Computed values

- amorphous InGaZnO4 (cooled at 3 K/ps), In atom (bonded to 6 O at 2.07 to 2.31 Å), defect-free, quenched sample 2: r2SCAN with semicore states (remark: such values missed their lab check, which had only other elements; a learned potential made the glass) indium-115 quadrupolar coupling C_Q -246 MHz